H/GaN(000-1), neutral Y atom on Ga's site, H on three top atoms in four, 1.05 nm² cell
functional: HSE06-D3(BJ)//r2SCAN+rVV10
remark: r2SCAN+rVV10 missed its lab check
E_seg(6→2), negative = favourable: -0.14 eV

alpha-gallium nitride, manganese substitutional on gallium (Mn_Ga), charge +1, spin 3/2, about Cs symmetry, nucleus: Ga with 4 N at 1.93 to 2.00 Å, 3.2 Å from the atom with the most spin, mean of 2 alike
functional: DD-PBE0 on HSE06 geometries
⁶⁹Ga nuclear quadrupole coupling eQV_zz/h: 16.3 MHz
spin density integrated over the atom's Voronoi cell: 0.009 electrons

c-indium oxide, iron substitutional on indium (Fe_In), S6-symmetric In site, charge +1, 4 unpaired electrons, no free-carrier scattering, 1e20 defects/cm³
functional: r2SCAN + T-matrix and Boltzmann transport
remark: this method missed its lab check on dopants that give free carriers; the defect's scattering is probably a little low; leaves out scattering by the defect's spin or reorientation; the change in the bonds probably reaches beyond the atoms calculated
lattice thermal conductivity κL at room temperature including only the force-constant perturbation of the defect: 12.1 W m⁻¹ K⁻¹

SiHI2 adsorbed on Si-terminated CoSi2(111) precovered with 0.7 iPr-dad per nm², 1.49 nm² cell, iPr-dad: 1,4-diisopropyl-1,4-diazabutadiene
functional: rev-vdW-DF2
Bader net charge Q_ads: -0.20 e
ΔWF on adsorption: 0.48 eV
harmonic ν_max of the adsorbate: 2082 cm^-1

gaseous hexafluorobutadiene (C4F6), C atom (bonded to 2 C and F; one of 2 alike), isolated molecule
functional: all-electron r2SCAN ΔSCF on r2SCAN+rVV10 geometries
carbon 1s core-electron binding energy shift (ΔCEBE) from C bonded to 4 H in gaseous CH4: 3.19 eV

the aqueous cleavage of the Si-O bond of Si(OH)3-OSn(OH)3 (a cluster model of a silicate of Sn) by water, 3 further explicit waters, in pure water, associative path
functional: PBE0-D3(BJ)/SMD//B3LYP-D4
remark: this method missed its lab check; the metal has fewer neighbors than in many solids, so may react far more easily than its film; the metal may hold too few waters; forms with a further bridge, which can be much lower, were left out
ΔG‡(25 °C, largest rise from reactants or any earlier minimum): 65.1 kJ mol⁻¹
log10 of the Eyring rate constant per bond (s⁻¹) in pure water at 25 °C: 1.4

the aqueous cleavage of the Si-Si bond of SiH2(SiH3)-SiH3 (a cluster model of silicon) by OH⁻, no further explicit waters, etchant at 1 mol/L, associative path
functional: PBE0-D3(BJ)/SMD//B3LYP-D4
remark: this method missed its lab check; with so few waters the separated reactants lie too high, so the etchant seems too reactive
reactant-complex free energy at 25 °C, referenced to the free reactants: 15.6 kJ mol⁻¹
ΔG of TS1 for Si-O bond formation at 25 °C with respect to the separate reactants: 32.3 kJ mol⁻¹
free-energy difference at 25 °C (first intermediate, an adduct, minus separated reactants): -21.5 kJ mol⁻¹
Gibbs free energy of the second intermediate (bond cleaved, new group on the central atom) relative to the separated reactants at 25 °C: -21.7 kJ mol⁻¹
G_rel of the 3rd TS (H transfer, T = 25 °C, zero at separated reactants): -14.4 kJ mol⁻¹
ΔGPC relative to isolated reactants (T = 25 °C): -73.9 kJ mol⁻¹

a single Al adatom on Cu(110)
functional: r2SCAN+rVV10
shortest adatom–Cu bond length at the global-minimum site: 2.43 Å
had at the global-minimum site (zero at the clean surface's outermost atom): 1.19 Å
net atomic charge from Bader analysis at the most stable site: 1.00 e
abs(μ_spin) on the adatom (Hirshfeld, lowest site): 0.00 Bohr magnetons